formula & system & method & remark & result \\
\hline
ZrSnS2Se2 & neutral S_Se defect in a sheet, 36 atoms/cell & DFT (PBE) & - & height between the outermost atoms 3.294 Å; mean outward shift of the defect site's first shell of neighbours -0.030 Å; largest shift of a host atom 0.181 Å \\
Si2AsP & neutral As_P defect (site 1 of 3) in a sheet, 36 atoms/cell & DFT (PBE) & - & height between the outermost atoms 4.937 Å; mean outward shift of the defect site's first shell of neighbours 0.025 Å; largest shift of a host atom 0.047 Å \\
rhombohedral graphite (C) & free-standing 2D crystal, N = 3 layers & rev-vdW-DF2 & doubtful: differences from other cells or methods may come from unequal k-meshes, smearings or other settings & height between the outermost atoms 6.658 Å; mean spacing of the layers 3.329 Å \\
Bi3SbSe6 & neutral V_Se defect (site 3 of 6) in a sheet, 20 atoms/cell & DFT (PBEsol) & - & height between the outermost atoms 6.889 Å; mean outward shift of the defect site's first shell of neighbours -0.125 Å; largest shift of a host atom 0.262 Å \\
PtS2 & Al_Pt defect in a sheet, doped with 8.33% aluminum & DFT (PBEsol) & - & height between the outermost atoms 2.574 Å; mean distance from the doped site to its 6 nearest neighbours 2.421 Å; change in area per atom -0.975 % \\
AlN & neutral V_N defect in a sheet, 32 atoms/cell & DFT (PBE) & - & height between the outermost atoms 0.000 Å; mean outward shift of the defect site's first shell of neighbours -0.055 Å; largest shift of a host atom 0.055 Å \\
NdLaTe6 & neutral V_Nd defect in a sheet, 32 atoms/cell & DFT (PBEsol) & - & height between the outermost atoms 9.213 Å; mean outward shift of the defect site's first shell of neighbours -0.042 Å; largest shift of a host atom 0.154 Å \\
Sb2Te3 & P substituting for Te (3-fold site) in a sheet, 3.7% P & DFT (PBE) & - & height between the outermost atoms 7.470 Å; mean distance from the doped site to its 3 nearest neighbours 2.644 Å; change in area per atom -1.339 % \\